isolated system of one neutral rhenium atom and one neutral thallium atom, lowest electronic state found, relative to the separate atoms; scalar-relativistic PBE0 (remark: not checked against measurements); interaction energy (1 Å apart) 345.0 eV; interaction energy (1.1 Å apart) 219.8 eV